DFT results

CHf3N2 (space group P-3m1, trigonal); r2SCAN; average partial charge on hafnium by Bader partitioning: 2.06 e; average partial charge on carbon by Bader partitioning: -2.23 e; average partial charge on nitrogen by Bader partitioning: -1.98 e
Sc4RuPt3 (space group I4/mmm); r2SCAN; average partial charge on scandium by Bader partitioning: 1.64 e; average partial charge on ruthenium by Bader partitioning: -1.28 e; average partial charge on platinum by Bader partitioning: -1.76 e
Al2GaI8Rb (space group P-3, trigonal); r2SCAN+rVV10; average partial charge on rubidium by Bader partitioning: 0.89 e; average partial charge on gallium by Bader partitioning: 0.58 e; average partial charge on aluminum by Bader partitioning: 2.19 e; average partial charge on iodine by Bader partitioning: -0.73 e
Ag2MnS4Sn (space group I-42m, tetragonal); r2SCAN; average partial charge on silver by Bader partitioning: 0.44 e; average partial charge on manganese by Bader partitioning: 1.23 e; average partial charge on tin by Bader partitioning: 1.59 e; average partial charge on sulfur by Bader partitioning: -0.92 e